Computed values

Task: estimate the LAK on r2SCAN geometries result for an O atom (bonded to 2 In, 1 Ga and 1 Zn; 3.35 Å from the defect) at interstitial H (charge -1; as a hydroxyl; nearest metals Ga at 2.3 Å, Ga at 2.5 Å, Ga at 2.6 Å, Zn at 2.6 Å and In at 2.6 Å) in amorphous In-Ga-Zn-O (In:Ga:Zn = 2:1:2) (remark: such values missed their lab check; a learned potential made the glass; metals trap two of the electrons, and in HSE06 such forms are almost never as stable as charge +1; includes a lasting rearrangement of the glass).
Answer: ¹⁷O quadrupolar coupling constant C_Q -1.76 MHz

Q: What does DFT-r2SCAN give for an O atom (bonded to 2 In and 1 Ga; 3.26 Å from the defect) at an O vacancy holding one H (charge +1; as H on metal; the missing O was bonded to 1 In and 2 Ga; nearest metals Ga at 1.9 Å, In at 2.3 Å, Ga at 2.5 Å, Ga at 2.8 Å and Ga at 3.5 Å) in amorphous In-Ga oxide (In:Ga = 1:2) (remark: such values missed their lab check; a learned potential made the glass; the sign means little, as η is near 1)?
A: The ¹⁷O quadrupolar coupling constant C_Q is 4.13 MHz and the asymmetry parameter η of the electric field gradient tensor is 0.93.

Q: What does LAK on r2SCAN geometries give for an O atom (bonded to 3 Zn; to 1 Ga and 2 Zn without the defect; 3.20 Å from the defect) at an O vacancy holding two H (charge 0; as two H on metals; the missing O was bonded to 2 Ga and 1 Zn; nearest metals Ga at 1.7 Å, Ga at 2.9 Å, Ga at 3.1 Å, Zn at 3.6 Å and Ga at 3.7 Å) in amorphous Ga-Zn-O with Ga:Zn = 1:1 (remark: such values missed their lab check; a learned potential made the glass; includes a lasting rearrangement of the glass; the sign means little, as η is near 1)?
A: The ¹⁷O quadrupolar coupling constant C_Q is 3.41 MHz.

Q: What does LAK on r2SCAN geometries give for an O atom (bonded to 2 Ga and 1 Zn; 3.97 Å from the defect) at an O vacancy (charge 0; the missing O was bonded to 3 Ga; nearest metals Ga at 1.4 Å, Ga at 1.7 Å, Ga at 2.4 Å, Ga at 3.5 Å and In at 3.6 Å) in amorphous In-Ga-Zn oxide (In:Ga:Zn = 1:4:1) (remark: such values missed their lab check; a learned potential made the glass)?
A: The ¹⁷O quadrupolar coupling constant C_Q is 5.22 MHz.